DFT results

Within r2SCAN+rVV10, a (01-18)-oriented rhombohedral Y3N2 surface (space group No. 166) is found to have a work function of 2.41 eV.
a (102)-oriented orthorhombic LiSrCu surface (space group No. 62) was studied in DFT (r2SCAN), where its work function equals 2.69 eV.